First-principles data

At the DFT (r2SCAN) level, amorphous Co69B19W12 (remark: a learned potential made the glass) shows a volumetric mass density of 10.333 g/cm³, a mean coordination number of 12.09, a bond length (mean) of 2.450 Å and a formation energy of 0.092 eV per atom.
According to r2SCAN+rVV10, amorphous Ge0.09Sb0.13S0.78 (remark: a learned potential made the glass) has a volumetric mass density of 2.888 g/cm³, a Young modulus of 13.241 GPa, a mean coordination number of 2.327, a bond length (mean) of 2.267 Å and a formation energy of -0.090 eV per atom.
According to r2SCAN+rVV10, amorphous Al0.39Zn0.34Sn0.27O1.465 (remark: a learned potential made the glass) has a volumetric mass density of 5.125 g/cm³, a Young modulus of 129.287 GPa, an average cation coordination number of 4.878, a bond length (mean) of 1.953 Å and a formation energy of -2.275 eV per atom.
At the DFT (r2SCAN) level, amorphous Fe79B14Co7 (remark: a learned potential made the glass; some cells are partly ordered) shows a density d of 7.52 g/cm³.
At the r2SCAN+rVV10 level, amorphous Si0.7P0.2Al0.05Ge0.05O2.075 (remark: a learned potential made the glass) shows a volumetric mass density of 2.371 g/cm³, a Young modulus of 62.214 GPa, an average cation coordination number of 4.010, a bond length (mean) of 1.617 Å and a formation energy of -2.764 eV per atom.
According to r2SCAN+rVV10, amorphous Sb0.25Te0.4Se0.35 (remark: a learned potential made the glass) has a volumetric mass density of 5.492 g/cm³, a Young modulus of 18.703 GPa, a mean coordination number of 2.443, a bond length (mean) of 2.726 Å and a formation energy of -0.048 eV per atom.
At the r2SCAN+rVV10 level, amorphous Ge0.09Sb0.29Te0.62 (remark: a learned potential made the glass) shows a volumetric mass density of 5.716 g/cm³, a Young modulus of 19.869 GPa, a mean coordination number of 2.667, a bond length (mean) of 2.839 Å and a formation energy of 0.023 eV per atom.
According to r2SCAN+rVV10, amorphous Ge0.38Se0.34S0.28 (remark: a learned potential made the glass) has a density d of 3.77 g/cm³.
At the DFT (r2SCAN) level, amorphous Zr71Mo19Si10 (remark: a learned potential made the glass) shows a volumetric mass density of 6.851 g/cm³, a mean coordination number of 12.253, a bond length (mean) of 3.103 Å and a formation energy of -0.066 eV per atom.
At the r2SCAN+rVV10 level, amorphous Ti30Sc25Ta23Al22 oxide (remark: a learned potential made the glass) shows a volumetric mass density of 4.992 g/cm³, a Young modulus of 114.039 GPa, an average cation coordination number of 5.529, a bond length (mean) of 1.973 Å and a formation energy of -3.322 eV per atom.
At the r2SCAN+rVV10 level, amorphous In78Sn12W10 oxide (remark: a learned potential made the glass) shows a volumetric mass density of 6.923 g/cm³, a Young modulus of 103.172 GPa, an average cation coordination number of 5.693, a bond length (mean) of 2.122 Å and a formation energy of -1.853 eV per atom.
According to a learned potential, amorphous Si0.66Ta0.24Sc0.1O2.07 has a volumetric mass density of 3.496 g/cm³, a number density of atoms of 64.954 atoms/nm³ and an average cation coordination number of 4.418.
According to r2SCAN+rVV10, amorphous Nb76Ti24 oxide (remark: a learned potential made the glass) has a volumetric mass density of 4.246 g/cm³, a Young modulus of 79.645 GPa, an average cation coordination number of 5.626, a bond length (mean) of 1.955 Å and a formation energy of -2.933 eV per atom.
At the r2SCAN+rVV10 level, amorphous Si91Sr9 oxynitride with 22% N (remark: a learned potential made the glass) shows a volumetric mass density of 2.730 g/cm³, a Young modulus of 103.923 GPa, an average cation coordination number of 4.270, a bond length (mean) of 1.809 Å and a formation energy of -2.522 eV per atom.
According to r2SCAN+rVV10, amorphous Hf0.61Ta0.39O2.195 (remark: a learned potential made the glass) has a density d of 8.85 g/cm³.
At the r2SCAN+rVV10 level, amorphous Ta80Ge20 oxide (remark: a learned potential made the glass) shows a volumetric mass density of 6.898 g/cm³, a Young modulus of 88.866 GPa, an average cation coordination number of 5.367, a bond length (mean) of 1.925 Å and a formation energy of -2.788 eV per atom.